Computed values

1. orthorhombic MgRb2HF3 [#71]: r²SCAN+rVV10 effective mass of electrons 0.75 m0
2. HfPtS3Se [Pm], sheet, 2 layers: rVV10 effective mass of electrons 0.43 m0
3. In3Ga2AsSb4 [Cm]: HSE effective mass of electrons 0.02 m0
4. Zr2Pt2GaBi [I-42d]: MS0 effective mass of electrons 0.86 m0
5. trigonal Mg2BaN2O8 [#147]: GGA-PBEsol effective mass of electrons 0.57 m0
6. InAlBP3 [Pmn21]: HISS effective mass of electrons 0.34 m0
7. monoclinic ordered SiS0.5Se1.5 [#12]: r²SCAN+D3(BJ) effective mass of electrons 0.77 m0
8. monoclinic ordered In0.25Al0.5Ga0.25P0.75As0.25 [#6]: MS2 effective mass of electrons 0.33 m0
9. triclinic Nb2CuO6 [#2]: r²SCAN+D3(BJ) (remark: not the ground state; doubtful) effective mass of electrons 2.20 m0
10. trigonal ThNa2P2 [#164]: r²SCAN effective mass of electrons 0.66 m0
11. LiZnCl3 [Cmc21], sheet, 3 layers: DFT-LDA effective mass of electrons 0.42 m0
12. trigonal BeS [#164]: rev-vdW-DF2 effective mass of electrons 0.53 m0
13. triclinic ordered Al1.25Ga0.75GeO5 [#1]: PBEsol+D3(BJ) effective mass of electrons 0.36 m0
14. trigonal AlAsSiS [#156], isolated sheet, 3 ML: HSE06+D3 effective mass of electrons 0.67 m0
15. monoclinic ReMoS4 [#6], isolated sheet, 1L nanosheet: rVV10 effective mass of electrons 1.33 m0
16. tetragonal ordered Cd0.8Hg0.2Se [#119]: mBEEF effective mass of electrons 0.08 m0
17. Ag2CdSiS3Se [Cm]: MS0 effective mass of electrons 0.20 m0
18. tetragonal PdFeTi2Sb2 [#122]: r²SCAN effective mass of electrons 1.53 m0
19. Al5GaAsP5 [R3]: GGA-PBEsol (remark: doubtful) effective mass of electrons 0.32 m0
20. monoclinic SnCdAt4 [#11]: rVV10 effective mass of electrons 0.23 m0
21. tetragonal ZnCa4O5 [#79]: r²SCAN+rVV10 effective mass of electrons 0.43 m0
22. monoclinic Ca6SeS5 [#12]: r²SCAN (remark: doubtful) effective mass of electrons 0.42 m0
23. monoclinic Na6H2Cl3F [#8]: GGA-PBEsol effective mass of electrons 0.48 m0
24. monoclinic Be2CdSe2S [#9]: MS0 effective mass of electrons 0.29 m0
25. triclinic AlGaMgSe2STe [#1]: PBEsol+D3(BJ) (remark: doubtful) effective mass of electrons 0.24 m0
26. monoclinic ordered In0.25Ga0.5Al0.25As [#5]: r²SCAN effective mass of electrons 0.07 m0
27. monoclinic ordered ScTa0.5Nb0.5O4 [#3]: GGA-PBEsol effective mass of electrons 1.96 m0
28. orthorhombic PbMg2Se2Te [#36]: DFT-LDA (remark: doubtful) effective mass of electrons 0.29 m0
29. monoclinic Bi3SbSe6 [#11]: N12 effective mass of electrons 0.19 m0
30. triclinic TiTeSe4O12 [#2]: r²SCAN effective mass of electrons 1.78 m0
31. monoclinic ordered Mg0.25Zn0.5Hg0.25Se0.5Te0.5 [#6]: HSE effective mass of electrons 0.11 m0
32. rhombohedral Bi2Se2Te [#160], isolated sheet, 1L nanosheet: DFT-LDA effective mass of electrons 0.09 m0